{"formula": "thermal ALD of Ir on Ir(111) using Ir(acac)3 and H2O2", "case": "doses: 10 Pa for 2 s then 100 Pa for 10 s, with 5 s purges, acac: acetylacetonate", "xc": "a mean-field microkinetic model on RPBE//rev-vdW-DF2 (worse than guessing on published processes)", "remark": "this model missed its lab check; the model has no sink for the precursor's carbon, so any that stays limits growth; etching; that may be false, as this functional puts deposition too far uphill; etching may be this functional's error", "net areal density of Ir atoms added per cycle at 100 °C [atoms/nm²]": -0.36, "net areal density of Ir atoms added per cycle at 200 °C [atoms/nm²]": -8.8, "net areal density of Ir atoms added per cycle at 300 °C [atoms/nm²]": -62, "net areal density of Ir atoms added per cycle at 400 °C [atoms/nm²]": -220}
{"formula": "thermal ALD of IrSi on Si-terminated IrSi(011) (axes b < a < c) from IrF6, then SiH3CH3", "case": "doses: 10 Pa for 2 s then 100 Pa for 10 s, with 5 s purges", "xc": "a mean-field microkinetic model on rev-vdW-DF2 (worse than guessing on published processes)", "remark": "this model missed its lab check; depends on steps whose barriers are unknown; some by-products' volatility is assumed; saturation is unsure, as dense layers rebuild the surface; by-products leave only because the model's crowding weakens their binding; self-limited growth, off the film's composition, with solid C favoured; the amount may depend on the film's assumed reach", "net areal density of Ir atoms added per cycle at 400 °C [atoms/nm²]": 14, "net areal density of Si atoms added per cycle at 400 °C [atoms/nm²]": 23}